Computed values

Formula  System  Theory  Remark  Result
gaseous Al(CF3)Cl2⁺  doublet, cation of: dichloro(trifluoromethyl)aluminium  ωB97X-D3(BJ)  -  zero-point energy 0.472 eV; smallest harmonic wavenumber 21 1/cm; max. harmonic vib. freq. 1381 1/cm
scission of the Si–O bond in the borosilicate glass model cluster SiF3-OB(OH)2 by aqueous OH⁻  associative pathway, 3 additional explicit waters, etchant concentration 1 mol/L  ωB97M-V/C-PCM//B3LYP-D4  this method missed its lab check  effective activation Gibbs energy at 25 °C (maximum rise above the lowest preceding minimum, reactants included) 67.2 kJ/mol; common logarithm of the transition-state theory (TST) rate per bond per second in 1 molar etchant at 25 °C 1.0
amorphous In-Ga-Zn oxide (In:Ga:Zn = 1:2:1)  In atom (neighbours O at 2.11, 2.13, 2.17, 2.17, 2.23 and 2.36 Å; nearest metal Zn at 2.92 Å; 5.3 Å from the defect) at an O vacancy (charge +1; the missing O was bonded to 2 In and 1 Ga; nearest metals Ga at 1.9 Å, In at 2.2 Å, In at 2.3 Å, Zn at 2.9 Å and In at 3.7 Å)  LAK on r2SCAN geometries  not checked against measurements; a learned potential made the glass; the isotropic part lacks core polarization; this form is never the stable one in HSE06  A_iso(¹¹⁵In) 51.9 MHz; ¹¹⁵In hyperfine coupling tensor principal component (smallest in magnitude) 49.2 MHz; ¹¹⁵In hyperfine coupling tensor principal component (intermediate in magnitude) 49.6 MHz; principal ¹¹⁵In hyperfine coupling constant of greatest magnitude 56.9 MHz
β-Si3N4  interstitial Si, total spin moment of 1 μB in the -3 charge state and 0 μB in the -4 charge state, with a metastable structure in the -4 charge state  HISS  an unsure charge correction  ΔQ (-3/-4) 0.93 amu^½ Å; maximum ionic displacement between the -3 and -4 charge states 0.06 Å
clean C54-TiSi2(001)  MoCl5 adsorbed on a full inhibitor layer of butylphosphonic acid (bound by BuPO3H2 → PC4H10O3* + H*; 3.8 per nm²), surface cell area 1.57 nm²  r2SCAN+rVV10  the adsorbed precursor is ionized, so this holds only at about one per cell; the slab has a lower form  minimum Cl(molecule)–H(inhibitor) distance 2.04 Å; z-position of the precursor Mo relative to the top heavy atom of the undisturbed layer -1.0 Å; net Bader charge on the adsorbed molecule -0.82 e
amorphous multicomponent oxide with In, Ga and Zn cations in a mole ratio of 5:1:6  O atom (bonded to 2 In and 2 Zn; 3.20 Å from the defect) at an O vacancy (charge +2; the missing O was bonded to 3 In and 1 Zn; nearest metals In at 2.4 Å, In at 2.5 Å, Zn at 2.7 Å, In at 2.9 Å and Zn at 3.1 Å)  r2SCAN  not checked against measurements; a learned potential made the glass; without the cell's charged background, about 0.2 eV higher per unit of positive charge; with the core hole its sign may differ  initial-state ΔBE(O 1s) vs. the O mean in the defect-free film 0.34 eV; initial-state contribution to the O 1s binding energy shift, referenced to the same atom with no defect present 0.07 eV
clean (0001) surface of cobalt  bis(cyclopentadienyl)cobalt adsorbed on a full inhibitor layer of (dimethylamino)trimethylsilane (bound by SiMe3(NMe2) → SiC5H14N* + ½ H2; 2.0 per nm²), less one molecule per cell,, surface cell area 1.47 nm², p = 10 Pa  transition-state theory on optB88-vdW//r2SCAN+rVV10  not checked against measurements; with estimated vibrations  base-10 logarithm of the equilibrium fractional coverage of the intact adsorbate at 250 °C, without reactions -0.4
the gas-phase dissociation In(OAc)2 → In(OAc) + OAc  -  PBE0-D3(BJ)//ωB97X-D3(BJ)  not checked against measurements  energy required to break the bond at T = 0 K 1.99 eV
gaseous Zr(NMe2)3  name: tris(dimethylamido)zirconium  ωB97M-V without VV10//ωB97X-D3(BJ)  -  μ 0.31 D
monoclinic (P21/c) Hf0.5Zr0.5O2 with Y on 3.12% of the cation sites, Gd on 3.12% of the cation sites and compensating vacancies on 1.56% of the O sites  stress-free, one quasi-random Hf15Zr15YGdO63 cell  HSE06  not checked against measurements; 4f levels left out  computed VBM–CBM gap (counting any defect levels) 5.3 eV
one W atom on free-standing monolayer 1H-WSe2 with a vacancy of one W and three of its Se neighbours (cut from the upper face)  -  rev-vdW-DF2 on r2SCAN+rVV10 geometries  not checked against measurements; a trap on the path costs more to leave; from below, a trap on the path costs more to leave; leaving the opening costs more  top-to-bottom penetration barrier (Eb) from the as-landed adsorbed state 0.78 eV; penetration barrier from below, relative to the landing site 0.10 eV
SiH3(NMe2) adsorbed on fluorinated monoclinic HfO2(-111), with 18.3 F per nm²  undissociated, 0.76 molecules/nm²  RPBE-D3//r2SCAN+rVV10  not checked against measurements; the surface is metastable, as it has a lower form; a bond of the surface opens  adsorption energy E_ads (negative = exothermic) -0.35 eV